At the r²SCAN (VASP) level, O on Si's site at the I3 (T2) stacking fault on (0001) in Si [P63/mmc] (charge 0, relative to its site in the bulk) (remark: not checked against measurements) shows an E_site at d = 1.2 Å from the fault center (hexagonal layer) of 0.044 eV, a relative energy of the site with local cubic stacking at a distance of 2.0 Å from the middle of the fault of 0.009 eV, a relative energy of the site with local cubic stacking at a distance of 4.3 Å from the middle of the fault of 0.014 eV, an E_site at d = 5.1 Å from the fault center (hexagonal layer) of 0.046 eV and an E_site at d = 13.8 Å from the fault center (hexagonal layer) of 0.000 eV.